| Compound | Space group | Theory | Result |
|---|---|---|---|
| chromium selenide bromide (CrSeBr) | P3m1 | GGA-PBE | volume 27.1 Å³ per atom |
| CuCs2O2 | P4_2/mbc | r2SCAN+rVV10 | net magnetic moment 0.00 μB per atom |